With DD-r²SCAN + one-dimensional multiphonon theory with HSE06 coupling, we obtain for an Ag interstitial in monoclinic HfO2 (net spin 1 μB at charge 0 and 0 μB at charge -1) (remark: one charge is never the lowest (negative U); one vibration describes it poorly; near or past the s-wave limit, so it only shows fast capture; such values missed their lab check badly, and real capture can be far faster) an electron capture cross section by direct multiphonon emission at 300 K for the defect in charge state 0 of 9.6e-14 cm². With HSE06 + one-dimensional multiphonon theory, we obtain for a H interstitial in Si (net spin 0 μB at charge +1 and 1 μB at charge 0) (remark: one charge is never the lowest (negative U); from an extrapolated curve; other routes probably dominate; such values missed their lab check badly, and real capture can be far faster) an electron capture cross section by direct multiphonon emission at 300 K for the defect in charge state +1 of 1.1e-14 cm², an electron capture cross section by direct multiphonon emission at 150 K for the defect in charge state +1 of 1.2e-14 cm², an electron capture cross section by direct multiphonon emission at 450 K for the defect in charge state +1 of 1.2e-14 cm², a direct multiphonon electron capture coefficient at 300 K for the defect in charge state +1 of 2.2e-07 cm³/s and a thermal activation energy of σn near 300 K, electron capture at q = +1 of 0.00 eV. Calculations on interstitial N in 4H-SiC in P63mc (net spin 0 μB at charge +1 and 1 μB at charge 0) with HISS + one-dimensional multiphonon theory with HSE06 coupling (remark: depends on where the coupling is taken; such values missed their lab check badly, and real capture can be far faster) yield a hole trapping cross-section at 300 K, direct multiphonon mechanism, trap charge 0 before capture of 8.4e-17 cm². Calculations on Cr on Ga's site in wurtzite GaN in P63mc (net spin 3 μB at charge 0 and 4 μB at charge -1) with DD-r²SCAN + one-dimensional multiphonon theory with HSE06 coupling (remark: such values missed their lab check badly, and real capture can be far faster) yield an electron capture cross section by direct multiphonon emission at 300 K for the defect in charge state 0 of 1.5e-16 cm². Calculations on a complex of a Ga antisite on the Zn site and a missing O atom in InGaZnO4 (indium gallium zinc oxide) in #10 (with its cations ordered, on the O site with 3 In + 1 Zn neighbours at a mean 2.12 Å, net spin 1 μB at charge +2 and 0 μB at charge +1, in a metastable form at charge +1) with HISS + one-dimensional multiphonon theory with HSE06 coupling (remark: one charge is never the lowest (negative U); the pair isn't bound at some charges; one vibration describes it poorly; near or past the s-wave limit, so it only shows fast capture; such values missed their lab check badly, and real capture can be far faster) yield an electron capture cross section by direct multiphonon emission at 300 K for the defect in charge state +2 of 1.5e-11 cm².